crystal  space group  case  functional  calculated E_g [eV]
orthorhombic Y₃GaSe₂  Immm  -1% biaxial strain in the (001) plane  HSE03  0.00
trigonal In₂GaTe₂Se  P-3m1  -  HSE06  0.00
tetragonal ordered MgGe₀.₅Si₀.₅P₂  I-4  -  HSE06  2.10
tetragonal ordered AlP₀.₅Sb₀.₅  I-42d  -  HSE06  1.81